Simulation summary

Q: What does GGA-PBEsol give for Bi-doped Σ3 (112)[11̄0] symmetric tilt grain boundary in bcc Mo (one solute atom per 0.73 nm²) (remark: the same calculation in r2SCAN missed its lab check)?
A: The energy change on moving the solute from a substitutional site in bulk Mo to the most stable segregation site is -0.44 eV.